Simulation summary

mohite (Cu2SnS3) / r2SCAN+rVV10 / net magnetization: 0.00 μB per atom